DFT results

At the PBEsol level, a neutral Ir vacancy (VIr) (next to 10 Ir and 2 Ta) in TaIr7 (space group Fm-3m) (32-atom cell, Ta-rich) (remark: doubtful) shows a defect formation energy of 2.2 eV.

According to optB88-vdW, a neutral Se vacancy (site 2 of 3) in Y4Se5Te (space group C2/m) (30-atom cell, from the pure elements) (remark: doubtful: it includes the strain energy of another functional's geometry) has a defect formation energy of 3.2 eV.